Computed values

- Hf2CuSi2 in P4/mbm: r²SCAN density 9.89 g/cm³, energy relative to competing phases 116 meV per atom, crystal binding energy relative to isolated atoms 5.81 eV/atom, density of states at the Fermi energy 0.26 per eV per atom
- CuGa2AsS2 in I-4m2: r2SCAN+rVV10 density 4.80 g/cm³, energy relative to competing phases 39 meV per atom, crystal binding energy relative to isolated atoms 3.82 eV/atom
- ZrLa4N5 in I4: PBEsol density 7.12 g/cm³, energy relative to competing phases 21 meV per atom, density of states at the Fermi energy 0.22 per eV per atom
- rock-salt YAs in Fm-3m: r²SCAN density 5.51 g/cm³, energy relative to competing phases -293 meV per atom, density of states at the Fermi energy 0.08 per eV per atom [experiment: density 5.59 g/cm³ (cubic)]
- MgAgIn14 in P4/mmm: r²SCAN density 7.20 g/cm³, crystal binding energy relative to isolated atoms 2.39 eV/atom, density of states at the Fermi energy 0.35 per eV per atom
- AlV in P4/mmm: r²SCAN density 4.38 g/cm³, energy relative to competing phases 49 meV per atom, crystal binding energy relative to isolated atoms 4.43 eV/atom, density of states at the Fermi energy 0.52 per eV per atom
- MnLaCaSbO6 in Pc: r²SCAN density 5.86 g/cm³, energy relative to competing phases 40 meV per atom, crystal binding energy relative to isolated atoms 5.53 eV/atom
- Ba6Na in P-1: r²SCAN density 3.16 g/cm³, energy relative to competing phases 20 meV per atom, crystal binding energy relative to isolated atoms 1.90 eV/atom, density of states at the Fermi energy 0.82 per eV per atom
- Cu3K3As2 in R-3m: r²SCAN density 3.89 g/cm³, energy relative to competing phases -18 meV per atom, crystal binding energy relative to isolated atoms 2.89 eV/atom
- MgAg2GeO4 in Pc, non-spin-polarized: r²SCAN density 5.67 g/cm³, crystal binding energy relative to isolated atoms 4.32 eV/atom
- ZnMg3O4 in I4/mmm: r2SCAN+rVV10 density 4.51 g/cm³, energy relative to competing phases 16 meV per atom, crystal binding energy relative to isolated atoms 4.99 eV/atom
- YPt2Ge in Pnma: r²SCAN density 12.56 g/cm³, energy relative to competing phases -18 meV per atom, crystal binding energy relative to isolated atoms 5.93 eV/atom, density of states at the Fermi energy 0.32 per eV per atom
- BeLiAs in P4/nmm: r²SCAN density 3.49 g/cm³, energy relative to competing phases -113 meV per atom, crystal binding energy relative to isolated atoms 3.33 eV/atom [experiment: density 3.41 g/cm³ (ZrSiS type, single crystal)]
- Sn2Ti6C in Fm-3m: r²SCAN density 6.08 g/cm³, energy relative to competing phases 22 meV per atom, crystal binding energy relative to isolated atoms 5.19 eV/atom, density of states at the Fermi energy 0.34 per eV per atom
- MgMnGa4Se8 in P-4: r2SCAN+rVV10 density 4.72 g/cm³, energy relative to competing phases 0 meV per atom, crystal binding energy relative to isolated atoms 3.63 eV/atom
- Ag5LaBa2S6 in C2/m: r²SCAN density 5.66 g/cm³, energy relative to competing phases -16 meV per atom, crystal binding energy relative to isolated atoms 4.13 eV/atom